Computed values

4H-SiC in P63mc, hexagonal, complex of a F atom occupying a C lattice site and a vanadium atom occupying a Si lattice site, 4H polytype, charge +3, spin 1/2, on the quasi-cubic site of C and the quasi-cubic site of Si, about C1 symmetry, nucleus: Si with 4 C at 1.85 to 1.95 Å and 1 V at 2.58 Å, 2.58 Å from the atom with the most spin by r2SCAN on HSE06 geometries (remark: the isotropic part lacks core polarization) -> isotropic ²⁹Si hyperfine coupling a -13.6 MHz, axial ²⁹Si hyperfine coupling b (A∥ = a + 2b) 0.54 MHz
diamond cubic Si in Fd-3m, cubic, interstitial Be atom (Be(i)), charge +1, spin 1/2, about D3d symmetry, nucleus: Si with 4 Si at 2.35 to 2.37 Å, 4.47 Å from the atom with the most spin, mean of 6 alike by PBEsol on HSE06 geometries (remark: the isotropic part lacks core polarization) -> isotropic ²⁹Si hyperfine coupling a -22.0 MHz, axial ²⁹Si hyperfine coupling b (A∥ = a + 2b) 0.30 MHz
β-Si3N4, Pd atom occupying a Si lattice site (Pd(Si)), charge -2, spin 1, about Cs symmetry, nucleus: Si with 4 N at 1.64 to 1.77 Å, 2.95 Å from the atom with the most spin, mean of 2 alike by HSE06 hybrid DFT (remark: the isotropic part lacks core polarization) -> isotropic ²⁹Si hyperfine coupling a -2.57 MHz, axial ²⁹Si hyperfine coupling b (A∥ = a + 2b) -0.54 MHz